r²SCAN+rVV10 run on α-cristobalite SiO2(101) with 4.9 single silanols per nm², reaction O-SiMe3* + SiCl4 → O-SiCl3* + SiMe3Cl (inhibitor's displacement; following O-H* + SiMe3(NMe2) → O-SiMe3* + HNMe2; the grafted Si is bonded to one O of the surface), 1.63 nm² cell (remark: not checked against measurements) finished: activation barrier (from the adsorbed state) = 2.81 eV, transition-state energy (relative to the separated reactants) = 2.35 eV, reverse barrier (from the adsorbed products) = 2.98 eV, overall barrier (largest rise from any state to a later one, desorption included) = 2.81 eV